Compound & Symmetry & Method & Result \\
\hline
C1 In1 Ta3 & Cmcm, No. 63 & DFT-r2SCAN & C 2p electron count per atom (filled states) 3.2; barycentre of the filled part of the C 2p band referenced to the Fermi energy -5.04 eV \\
In1 Sc1 Zn1 & P63/mmc, No. 194 & DFT-r2SCAN & Sc 3d electron count per atom (filled states) 2.0; barycentre of the filled part of the Sc 3d band referenced to the Fermi energy -1.57 eV; Zn 3d electron count per atom (filled states) 9.9; barycentre of the filled part of the Zn 3d band referenced to the Fermi energy -7.57 eV; In 5s electron count per atom (filled states) 1.3; barycentre of the filled part of the In 5s band referenced to the Fermi energy -6.20 eV \\
C2 Hf3 P1 & P63/mmc, No. 194 & DFT-r2SCAN & Hf 5d electron count per atom (filled states) 2.9; C 2p electron count per atom (filled states) 3.4; barycentre of the filled part of the C 2p band referenced to the Fermi energy -3.32 eV; P 3p electron count per atom (filled states) 3.8; barycentre of the filled part of the P 3p band referenced to the Fermi energy -3.37 eV \\
Nb2 Se1 & P4/nmm, No. 129 & r²SCAN+rVV10 & Nb 4d electron count per atom (filled states) 4.2; barycentre of the filled part of the Nb 4d band referenced to the Fermi energy -2.38 eV; Se 4p electron count per atom (filled states) 4.3; barycentre of the filled part of the Se 4p band referenced to the Fermi energy -4.76 eV \\
Fe2GaSi & Pm-3m & DFT-r2SCAN & Fe 3d electron count per atom (filled states) 7.2; barycentre of the filled part of the Fe 3d band referenced to the Fermi energy -1.57 eV; Ga 4s electron count per atom (filled states) 1.0; barycentre of the filled part of the Ga 4s band referenced to the Fermi energy -7.97 eV; Ga 4p electron count per atom (filled states) 2.3; barycentre of the filled part of the Ga 4p band referenced to the Fermi energy -4.75 eV \\
KNaV4O9·2H2O & C2/c, No. 15 & r²SCAN+U & K 3p electron count per atom (filled states) 6.0; normalized first moment of the occupied K 3p projected density of states about the VBM -12.40 eV; V 3d electron count per atom (filled states) 3.0; normalized first moment of the occupied V 3d projected density of states about the VBM -3.46 eV; O 2p electron count per atom (filled states) 4.9; normalized first moment of the occupied O 2p projected density of states about the VBM -4.02 eV \\
In6 Sb2 Zn1 & P-62m, No. 189 & r²SCAN+rVV10 & Sb 5s electron count per atom (filled states) 1.6; barycentre of the filled part of the Sb 5s band referenced to the Fermi energy -9.07 eV; Sb 5p electron count per atom (filled states) 3.3; barycentre of the filled part of the Sb 5p band referenced to the Fermi energy -3.14 eV \\
C3H6BiI2NS2 & C2/c, No. 15 & r²SCAN+rVV10 & I 5p electron count per atom (filled states) 5.3; normalized first moment of the occupied I 5p projected density of states about the VBM -1.01 eV \\